the F_O defect in a-In-Zn-O (In/Zn = 5/1) (on a threefold O site with In neighbors at 2.04, 2.11 and 2.15 Å in the pristine host, Fermi energy at the conduction band edge, with respect to ½F2 and ½O2) was studied in HISS (remark: a learned potential made the glass; not checked against measurements; one site in one model), where its defect formation energy E^f[X^q] for q = +1 equals -1.35 eV.
Within HISS, the N_O defect in a-In-Zn-O (In/Zn = 2/1) (O site, original bond lengths 1.98 Å (Zn) and 2.12, 2.12, 2.59 Å (In), Fermi energy at the CBM, relative to ½N2 and ½O2) (remark: a learned potential made the glass; not checked against measurements, and a related check on crystals missed; one site in one model) is found to have a defect formation energy E^f[X^q] for q = +1 of 5.82 eV and a defect formation energy E^f[X^q] for q = -1 of 4.07 eV.